Computed values

Within DD-PBE0 on HSE06 geometries, the V_Si-H_i associate in 4H-silicon carbide (4H polytype, charge -2, spin 1/2, on the quasi-cubic site of Si, about C1 symmetry, nucleus: H with 1 C at 1.10 Å, part of the defect, 2.56 Å from the atom with the most spin) is found to have an isotropic hyperfine constant a of the ¹H nucleus of 1.75 MHz, a ¹H anisotropic hyperfine constant b (A∥ = a + 2b) of 3.93 MHz and a Voronoi spin population of the atom of 0.019 electrons.